Simulation summary

Formula; Space group; Method; μ_0M_s [T]
Cs4 Cu3 F10; C2; r2SCAN meta-GGA; 0.11